{"formula": "amorphous InGaO_x (In/Ga = 3/1)", "case": "O atom (bonded to 4 In; 2.83 Å from the defect) at interstitial H (charge -1; as a hydroxyl; nearest metals Ga at 2.3 Å, In at 2.7 Å, In at 2.8 Å, In at 2.9 Å and In at 3.1 Å)", "xc": "HSE06 on r²SCAN geometries", "remark": "such values missed their lab check; a learned potential made the glass; metals trap two of the electrons, and in HSE06 such forms are almost never as stable as charge +1; includes a lasting rearrangement of the glass", "¹⁷O C_Q [MHz]": 2.48}
{"formula": "amorphous-phase In2O3", "case": "O atom (bonded to 4 In; 2.56 Å from the defect) at interstitial H (charge -1; as H on metal; nearest metals In at 2.0 Å, In at 2.1 Å, In at 2.4 Å, In at 2.8 Å and In at 3.3 Å)", "xc": "r2SCAN meta-GGA", "remark": "such values missed their lab check; a learned potential made the glass; usually not the lowest form at this charge", "¹⁷O C_Q [MHz]": 2.23, "EFG asymmetry parameter η": 0.51}
{"formula": "amorphous In-Zn oxide (In:Zn = 1:2)", "case": "O atom (bonded to 4 Zn; 4.00 Å from the defect) at interstitial H (charge -1; as a hydroxyl; nearest metals In at 2.4 Å, Zn at 2.5 Å, Zn at 2.5 Å, In at 2.6 Å and Zn at 3.4 Å)", "xc": "r2SCAN meta-GGA", "remark": "such values missed their lab check; a learned potential made the glass; it may ionize in a larger cell; metals trap two of the electrons, and in HSE06 such forms are almost never as stable as charge +1", "¹⁷O C_Q [MHz]": 2.58, "EFG asymmetry parameter η": 0.79}
{"formula": "amorphous In-Ga-Zn-O (In:Ga:Zn = 2:3:1)", "case": "O atom (bonded to 2 In and 1 Ga; 3.23 Å from the defect) at an O vacancy holding one H (charge +1; as H on metal; the missing O was bonded to 1 In and 2 Ga; nearest metals Ga at 1.8 Å, In at 1.9 Å, Ga at 2.8 Å, Ga at 3.3 Å and Ga at 3.4 Å)", "xc": "r2SCAN meta-GGA", "remark": "such values missed their lab check; a learned potential made the glass", "¹⁷O C_Q [MHz]": 5.11, "EFG asymmetry parameter η": 0.24}
{"formula": "amorphous In-Ga-Zn-O (In:Ga:Zn = 1:3:2)", "case": "O atom (bonded to 1 In and 2 Ga; 3.98 Å from the defect) at interstitial H (charge -1; as a hydroxyl; nearest metals Zn at 2.4 Å, Zn at 2.4 Å, Zn at 2.4 Å, Ga at 2.6 Å and In at 2.7 Å)", "xc": "LAK on r²SCAN geometries", "remark": "such values missed their lab check; a learned potential made the glass; metals trap two of the electrons, and in HSE06 such forms are almost never as stable as charge +1; includes a lasting rearrangement of the glass", "¹⁷O C_Q [MHz]": 4.59}
{"formula": "amorphous InGaO_x (In/Ga = 1/2)", "case": "O atom (bonded to 2 In and 2 Ga; 3.88 Å from the defect) at interstitial H (charge -1; as a hydroxyl; nearest metals Ga at 2.5 Å, In at 2.7 Å, Ga at 3.1 Å, In at 3.2 Å and Ga at 3.2 Å)", "xc": "r2SCAN meta-GGA", "remark": "such values missed their lab check; a learned potential made the glass; the structure isn't a minimum in HSE06; metals trap two of the electrons, and in HSE06 such forms are almost never as stable as charge +1; includes a lasting rearrangement of the glass", "¹⁷O C_Q [MHz]": -2.04, "EFG asymmetry parameter η": 0.45}
{"formula": "amorphous GaZnO_x (Ga/Zn = 1/1)", "case": "O atom (bonded to 1 Ga and 2 Zn; 3.15 Å from the defect) at an O vacancy (charge 0; the missing O was bonded to 2 Ga and 1 Zn; nearest metals Zn at 1.4 Å, Ga at 1.7 Å, Ga at 3.0 Å, Ga at 3.1 Å and Ga at 3.4 Å)", "xc": "LAK on r²SCAN geometries", "remark": "such values missed their lab check; a learned potential made the glass; the sign means little, as η is near 1", "¹⁷O C_Q [MHz]": -3.68}
{"formula": "amorphous In-Ga-Zn-O (In:Ga:Zn = 5:1:6)", "case": "O atom (bonded to 4 Zn; 2.57 Å from the defect) at an O vacancy holding one H (charge -1; as H on metal; the missing O was bonded to 2 In and 2 Zn; nearest metals Zn at 2.0 Å, In at 2.0 Å, Zn at 2.2 Å, In at 2.4 Å and Zn at 3.1 Å)", "xc": "r2SCAN meta-GGA", "remark": "such values missed their lab check; a learned potential made the glass; it may ionize in a larger cell; metals trap two of the electrons, and in HSE06 such forms are almost never as stable as charge +1", "¹⁷O C_Q [MHz]": -2.25, "EFG asymmetry parameter η": 0.38}